DFT results

a Ga vacancy near the interface of SiO2 on GaN(1-100), 6.2 Å into the GaN from interface 2, at a site bonded to 4 N by HISS (remark: one site in one model; the same calculation in HSE06 missed its lab check) -> 0/-1 CTL relative to the GaN VBM 1.66 eV, -1/-2 CTL relative to the GaN VBM 2.43 eV, -2/-3 CTL relative to the GaN VBM 2.90 eV
zinc-blende SiGe, silicon-site chromium (Cr_Si), an ordered alloy, charge -1, spin 3/2, about C3v symmetry, nucleus: Si with 4 Ge at 2.40 to 2.41 Å, 3.91 Å from the atom with the most spin, mean of 6 alike by DD-PBE0 on HSE06 geometries (remark: may be spin-contaminated) -> atomic spin population (Voronoi partitioning) -0.010 electrons
Zn at the Σ7 (321)[-111] symmetric tilt grain boundary in fcc Cu, 1.05 solute atoms per nm² by DFT-PBEsol (remark: the same calculation in r2SCAN missed its lab check) -> energy change on moving the solute from its most stable bulk Cu site to the most stable segregation site (negative if bound) -0.15 eV
GaAs, vacancy-zinc pair (v_As–Zn_Ga), charge -1, spin 1/2, about Cs symmetry, nucleus: Ga with 3 As at 2.51 to 2.64 Å and 1 Ga at 2.88 Å, 3.55 Å from the atom with the most spin, mean of 2 alike by PBEsol on HSE06 geometries (remark: this charge is never the stable one) -> atomic spin population (Voronoi partitioning) 0.045 electrons
a bilayer of α-In2Se3-type In2S3 (fourfold side up) on α-In2Se3-type In2S3 (fourfold side down) in AbBcA BaCcB stacking, at +2% biaxial strain, sites lettered from the bottom, anions in capitals by HSE06 on r2SCAN+rVV10 geometries (remark: not checked against measurements) -> E_VBM relative to the top-surface vacuum level, at k = Γ + 0.41(K − Γ) -5.955 eV, layer-projected weight of the valence band maximum (VBM) on layer 1 from the bottom 49 %, layer-projected weight of the valence band maximum (VBM) on layer 2 from the bottom 51 %, CBM at Γ vs. vacuum (top surface) -4.293 eV, proportion of the conduction-band-edge state localised in layer 1 from the bottom 56 %, proportion of the conduction-band-edge state localised in layer 2 from the bottom 44 %
monoclinic HfO2, space group P21/c, with La on 6.25% and P on 6.25% of cation sites, fully relaxed, single Hf28La2P2O64 SQS by r2SCAN+rVV10 (remark: not checked against measurements) -> mean high-frequency relative permittivity 4.43
wurtzite AlN with Mg on 8.33% of the cation sites and Si on 8.33% of the cation sites, (0001) film at 0% biaxial strain, one quasi-random Al40Mg4Si4N48 cell, lowest unconstrained path found for polarization reversal in 48 formula units by DFT-r2SCAN (remark: not checked against measurements) -> polarization switching barrier 79.6 meV per formula unit
the (01-12) surface of α (corundum, R-3c) Ga2O3, with water at a chemical potential of -1.0 eV from a free molecule's energy at 0 K, lowest termination found by r2SCAN+rVV10 (remark: this method missed its lab check) -> surface energy 1.17 J m⁻²
gas-phase protolysis SiH(N(CH3)2)3 + CH3SH → Si(N(CH3)2)3(SCH3) + H2 by ωB97M-V//ωB97X-D3(BJ) -> enthalpy of reaction at 298 K -56.7 kJ mol⁻¹, ΔG_r at 1 bar and 100 °C -36.9 kJ mol⁻¹, ΔG_r at 1 bar and 200 °C -31.8 kJ mol⁻¹, ΔG_r at 1 bar and 300 °C -27.1 kJ mol⁻¹, ΔG_r at 1 bar and 400 °C -22.5 kJ mol⁻¹
the aqueous cleavage of the Ti-N bond of TiF3-NHTi(OH)3 (a cluster model of the oxidised surface of a nitride of Ti) by H2O2 (keeping its O-O bond), 3 further explicit waters, etchant at 1 mol/L, a path on which the metal first binds the new group by ωB97M-V/SMD//B3LYP-D4 (remark: this method missed its lab check; includes the metal's uptake of water; the metal may hold too few waters; forms with a further bridge, which can be much lower, were left out) -> Gibbs free energy of the reactant complex relative to the separated reactants at 25 °C -82.2 kJ mol⁻¹, ΔG of TS1 for Ti-O bond formation at 25 °C with respect to the separate reactants -51.0 kJ mol⁻¹, free energy of intermediate 1 (bond not yet cleaved, new ligand other than water bound to the metal) at 25 °C with respect to the separated reactants -73.9 kJ mol⁻¹, Gibbs free energy of the second transition state (H transfer) relative to the separated reactants at 25 °C -70.1 kJ mol⁻¹, relative Gibbs energy ΔG of INT2 (bond uncleaved, incoming non-water group bound to the metal, 25 °C, separated reactants as zero) -83.2 kJ mol⁻¹, ΔG(separated reactants → H-transfer TS3) at 25 °C -79.3 kJ mol⁻¹
amorphous Ga-Zn mixed oxide with a molar Ga-to-Zn ratio of 1:1, Ga atom (bonded to 4 O; 3.74 Å from the defect) at interstitial H (charge +1; as a hydroxyl; nearest metals Zn at 2.3 Å, Ga at 2.6 Å, Ga at 2.6 Å, Zn at 2.6 Å and Zn at 2.7 Å) by DFT-r2SCAN (remark: such values missed their lab check; a learned potential made the glass) -> ⁷¹Ga quadrupolar coupling constant C_Q 14.6 MHz, quadrupolar asymmetry parameter η_Q 0.44
amorphous In-Zn mixed oxide with a molar In-to-Zn ratio of 5:1, O atom (bonded to 4 In; 3.91 Å from the defect) at interstitial H (charge +1; as a hydroxyl; nearest metals In at 2.5 Å, In at 2.6 Å, In at 2.7 Å, In at 2.8 Å and Zn at 2.9 Å) by HSE06 on r2SCAN geometries (remark: such values missed their lab check; a learned potential made the glass) -> ¹⁷O C_Q 2.31 MHz
luzonite Ga3AlAs4, interstitial nitrogen (N_i), atomically ordered alloy by DFT-HSE06 (remark: a lower state may be missing; this method missed its lab check) -> lowest thermodynamically stable charge state -1 e
interstitial oxygen near the interface between amorphous ZrO2 and the underlying amorphous Al2O3, at a depth of 1.5 Å in amorphous Al2O3 from interface 1, first shell of 1 Al + 3 Zr for defect charge +2 and 3 Al + 1 Zr for -2 by DFT-HSE06 (remark: one site in one model; shallow levels aren't counted; includes a wider rearrangement of the stack; the defect moves or rebonds away from this site; its depth differs with its charge) -> stable charge state q at E_F = E_V (amorphous ZrO2) 2 e, stable charge state at the CBM of amorphous ZrO2 -2 e
rock-salt LuS [Fm-3m] by r2SCAN with spin–orbit coupling + Boltzmann transport (remark: the same calculation in r2SCAN missed its lab check; the phonons aren't converged) -> phonon-limited electrical resistivity at 295 K 27.8 uOhm cm, phonon-limited electrical resistivity at 373 K 35.3 uOhm cm
Zr(CH3C(CH2)CH3)Br3 adsorbed on Al-terminated D023-ZrAl3(110) by rev-vdW-DF2 -> shortest adsorbate-to-substrate Zr–Al bond distance 2.88 angstrom, nearest-neighbour distance from adsorbate Zr to surface Zr 3.01 angstrom, shortest adsorbate-to-substrate Br–Al bond distance 2.57 angstrom, shortest adsorbate-to-substrate C–Al bond distance 2.09 angstrom, longest Zr–Br bond in the adsorbed species 2.72 angstrom, Zr–C bond length in the adsorbate 2.57 angstrom
rhombohedral LaAlO3 [R-3c], interstitial silver (Ag_i) by DFT-r2SCAN (remark: the spin is unsure; a lower state may be missing; the guest may have taken a host atom's site) -> unpaired-electron count n_unp at a net charge of -1 0.0
a-InGaZnO (In:Ga:Zn = 5:1:6), 12 O atoms (those within 4 Å of the defect) at interstitial H (charge -1; as H on metal; nearest metals Zn at 1.7 Å, In at 1.9 Å, Zn at 2.2 Å, Zn at 3.3 Å and In at 3.5 Å) by DFT-r2SCAN (remark: not checked against measurements; a learned potential made the glass; usually not the lowest form at this charge; without the cell's charged background, about 0.2 eV higher per unit of positive charge) -> mean O 1s binding energy shift in the initial-state approximation, relative to the same atoms without the defect -0.18 eV
H interstitial near the polar-face interfaces of SiO2 on 4H-SiC, model 3, 1.4 Å into the amorphous SiO2 from interface 1, the Si face, (0001), of 4H-SiC against SiO2, bonded to 1 C at charge +1, bonded to 1 C at charge -1 by DFT-HSE06 (remark: one site in one model; its rebonding leaves an atom further out short of a bond; this method missed its lab check; includes rebonding) -> optical transition level for charge 0 → -1 above E_V of 4H-SiC 3.50 eV, Franck-Condon shift in the final state of the 0 → -1 charge transition 0.73 eV, optical transition level for charge -1 → 0 above E_V of 4H-SiC 1.67 eV, Franck-Condon shift in the final state of the -1 → 0 charge transition 1.10 eV, configuration-coordinate difference ΔQ between the 0 and -1 charge states 2.9 amu^½ Å
β-Si3N4, oxygen-oxygen pair (O_i–O_N), at the N site with 3 Si neighbors (average distance 1.74 Å), spin moment 1 μB in the -2 charge state and 0 μB in the -3 charge state by DFT-r2SCAN (remark: one charge is never the lowest (negative U)) -> configuration-coordinate difference ΔQ between the q = -2 and q = -3 equilibrium geometries 5.32 amu^½ Å, ΔR_max between charge states -2 and -3 0.98 angstrom
V_Si–H complex near the interface of HfSiO4 on Si(001), d = 3.1 Å into Si, interface 1: upper Si(001)/HfSiO4 by DFT-HSE06 (remark: one site in one model; includes a wider rearrangement of the stack; this method missed its lab check) -> defect level (0/-1) above E_V of silicon 0.75 eV
diamond-cubic Ge [Fd-3m], S on Ge's site next to interstitial F, in its lowest form at each charge by DFT-HSE06 -> P_min (q = -1, E_F at VBM), lowest principal value of the elastic dipole tensor P_ij (P > 0 for expansion) -1.6 eV, intermediate principal double-force moment of the defect (elastic dipole, positive = expansive), charge -1, Fermi level at the top of the valence band 6.9 eV, P_max(q = -1, E_F = E_VBM), largest eigenvalue of the elastic dipole tensor (positive = expansion) 10.6 eV
hexagonal BN, beryllium-beryllium pair (Be_B–Be_B), at the measured lattice, charge -1, spin 1/2, about C2 symmetry, nucleus: B with 3 N at 1.41 to 1.47 Å, 3.86 Å from the atom with the most spin, mean of 2 alike by DD-PBE0 on HSE06 geometries -> isotropic component of the boron-11 hyperfine interaction 2.32 MHz, ¹¹B anisotropic hyperfine constant b (A∥ = a + 2b) 0.99 MHz, nuclear quadrupole coupling constant of ¹¹B 3.71 MHz, atomic spin population (Voronoi partitioning) 0.003 electrons
O3≡Si• dangling bond near the SiO2/Si0.75Ge0.25(001) interface, with the Si0.75Ge0.25 pseudomorphically strained to Si, 3.6 Å into the amorphous SiO2 from interface 2, total charge +1, reaction: Si-H → bare Si + H on a nearby anion by r2SCAN + harmonic transition-state theory (remark: one path at one site in one model; a carrier stays in the bands, so the reacting atoms have another charge; only H's modes are counted; no tunnelling; the same calculation in HSE06 missed its lab check) -> forward kinetic isotope effect, k_H/k_D, at 125 °C 2.1, forward kinetic isotope effect, k_H/k_D, at 400 °C 1.7, hydrogen-to-deuterium isotope effect on the backward reaction rate at 125 °C 3.8, hydrogen-to-deuterium isotope effect on the backward reaction rate at 400 °C 2.4
a-InGaZnO (In:Ga:Zn = 1:2:1), O atom (bonded to 1 In, 1 Ga and 3 Zn; 2.93 Å from the defect) at interstitial H (charge -1; as H on metal; nearest metals Zn at 1.6 Å, Zn at 1.8 Å, Zn at 2.9 Å, In at 3.3 Å and Ga at 3.5 Å) by LAK on r2SCAN geometries (remark: such values missed their lab check; a learned potential made the glass; usually not the lowest form at this charge; includes a lasting rearrangement of the glass) -> ¹⁷O C_Q 1.20 MHz
interstitial H in amorphous Ga-Sn-Zn-O with an Ga:Sn:Zn atomic ratio of 1:2:4, sample of 11 electron-trapping sites, Fermi energy at the conduction band edge by HSE06 (relaxed in HSE06) (remark: a learned potential made the glass; not checked against measurements) -> percentage of sites with q = +1 as the lowest-energy charge state 91 %, percentage of sites with q = -1 as the lowest-energy charge state 9 %
surface reaction CH2C(CH)CH2_ads → CH2C(CH)CH_ads + H_ads on RuAl(110), Al/Ru termination by r2SCAN+rVV10//rev-vdW-DF2 (remark: the same calculation in rev-vdW-DF2 missed its lab check; the slab's lower magnetic state isn't used) -> intrinsic activation energy of the surface step, from the adsorbed reactant 0.56 eV
V_As–H complex near the interface of Al2O3 with In-terminated InAs(001), 2.0 Å into InAs from interface 1 (cation-terminated top (001) face of InAs, in contact with Al2O3) by DFT-r2SCAN (remark: one site in one model; one charge is only metastable; includes a wider rearrangement of the stack; its depth differs with its charge; the same calculation in HSE06 missed its lab check) -> +2/+1 CTL relative to the InAs VBM 0.54 eV, +1/0 CTL relative to the InAs VBM 0.03 eV, 0/-1 CTL relative to the InAs VBM 0.95 eV
Ni2Al3 [P-3m1], vacancy-mediated platinum diffusion, occupying the Ni lattice site, associated with a missing Ni atom by optB86b-vdW on r2SCAN geometries (remark: not checked against measurements; activation energies built on it missed their lab check) -> E_m in the (001) plane 2.56 eV, upper bound on the migration barrier for three-dimensional diffusion 2.82 eV, highest transition-state energy among the impurity hops, referenced to the ground-state impurity–vacancy complex 2.56 eV
bilayer of boron phosphide on WSSe (S-W-Se from the bottom) in AbA Ab stacking, registry given bottom first, anions in caps, strained to a shared lattice constant a by rev-vdW-DF2 (remark: not checked against measurements) -> electrostatic potential step Δφ across the slab (vacuum above minus below) 795.0 mV
ZnInGaO4 [R3m], N on O's site, ordered model, (3 Ga + 1 Zn)-coordinated O site, charge -1, no free-carrier scattering, 1e20 defects/cm³ by r2SCAN + T-matrix and Boltzmann transport (remark: this method missed its lab check on dopants that give free carriers; the defect's scattering is probably a little low; the real, disordered material conducts heat much less well) -> phonon thermal conductivity parallel to the c-axis at room temperature 16.6 W/m-K
isolated In adatom at the A step of stepped Zn(0001) (square microfacet) by transition-state theory on PBEsol with r2SCAN+rVV10's prefactor (remark: the same calculation in r2SCAN+rVV10 missed its lab check on barriers; only a scale, as the barrier is under 3 kT) -> k_hop,down per path (T = 400 °C) 5.5e+10 s⁻¹